compound & space group & system & theory & average DOS within approximately ±0.2 eV of the Fermi level [states/eV per atom] \\
\hline
Ce-Pd-Al compound CePdAl3 & I4mm, No. 107 & (100) surface plane, 10.6 Å thick film & PBEsol & 2.126 \\
Ge$_{2}$Pt$_{2}$Zn (0001) & P$\bar{3}$m1 & 10.3 Å slab & LDA & 0.224 \\